First-principles data

Formula & Symmetry & Theory & Result \\
\hline
MoW3Pt8 & Immm & PET-OMat-S (machine-learned potential) & Voigt–Reuss–Hill shear modulus 79.86 GPa; E$_{VRH}$ 218.7 GPa; max. Γ phonon freq. (computed cell) 210.2 cm⁻¹; MoPt$_{2}$–WPt$_{2}$ mixing energy (P6/mmm endmembers as reference) -0.695 meV per atom; Poisson's ratio from the Hill-averaged bulk and shear moduli 0.369; v$_{L}$ (polycrystal) 4.438 km/s \\
Li$_{3}$Al$_{2}$GaO$_{6}$ & C2/m & SevenNet-0 (machine-learned potential) & Voigt–Reuss–Hill shear modulus 73.50 GPa; E$_{VRH}$ 184.8 GPa; max. Γ phonon freq. (computed cell) 614.5 cm⁻¹; LiAlO$_{2}$–LiGaO$_{2}$ mixing energy (R$\bar{3}$m endmembers as reference) 2.729 meV per atom; Poisson's ratio from the Hill-averaged bulk and shear moduli 0.257; v$_{L}$ (polycrystal) 7.620 km/s \\
CaRhBi & Pnma & PET-OMAD-S (machine-learned potential) & Voigt–Reuss–Hill shear modulus 22.62 GPa; E$_{VRH}$ 61.61 GPa; Poisson's ratio from the Hill-averaged bulk and shear moduli 0.362; v$_{L}$ (polycrystal) 3.479 km/s; transverse wave speed c$_{T}$ in a polycrystalline solid 1.617 km/s; elastic-constant Debye temperature T$_{D}$ 192.0 K \\
ZrAuZn2 & Fm-3m & PET-OMAD-S (machine-learned potential) & Voigt–Reuss–Hill shear modulus 42.67 GPa; E$_{VRH}$ 115.2 GPa; elastic stiffness constant C$_{11}$ 165.9 GPa; elastic stiffness constant C$_{12}$ 108.5 GPa; elastic stiffness constant C$_{44}$ 55.70 GPa; Poisson's ratio from the Hill-averaged bulk and shear moduli 0.350 \\
Ni3Au2CuSn6 & P-3m1 & PET-OMat-S (machine-learned potential) & Voigt–Reuss–Hill shear modulus 36.97 GPa; E$_{VRH}$ 97.82 GPa; elastic stiffness constant C$_{11}$ 128.6 GPa; elastic stiffness constant C$_{12}$ 74.06 GPa; elastic stiffness constant C$_{13}$ 65.73 GPa; elastic stiffness constant C$_{33}$ 163.4 GPa \\
YTaN2O & Ima2 & MACE-MPA-0+D3(BJ) (machine-learned potential) & Voigt–Reuss–Hill shear modulus 110.8 GPa; E$_{VRH}$ 286.1 GPa; Poisson's ratio from the Hill-averaged bulk and shear moduli 0.292; v$_{L}$ (polycrystal) 6.720 km/s; transverse wave speed c$_{T}$ in a polycrystalline solid 3.643 km/s; elastic-constant Debye temperature T$_{D}$ 521.6 K \\
TiTaNb & I4mm & PET-OMAD-S (machine-learned potential) & Voigt–Reuss–Hill shear modulus 15.23 GPa; E$_{VRH}$ 44.02 GPa; elastic stiffness constant C$_{11}$ 162.9 GPa; elastic stiffness constant C$_{12}$ 112.0 GPa; elastic stiffness constant C$_{13}$ 124.6 GPa; elastic stiffness constant C$_{33}$ 161.9 GPa \\
Ti8Al3Ga3 & C2/m & SevenNet-0 (machine-learned potential) & Voigt–Reuss–Hill shear modulus 40.62 GPa; E$_{VRH}$ 109.2 GPa; max. Γ phonon freq. (computed cell) 428.3 cm⁻¹; Ti$_{4}$Al$_{3}$–Ti$_{4}$Ga$_{3}$ mixing energy (P6/mmm endmembers as reference) -11.15 meV per atom; Poisson's ratio from the Hill-averaged bulk and shear moduli 0.344; v$_{L}$ (polycrystal) 5.948 km/s \\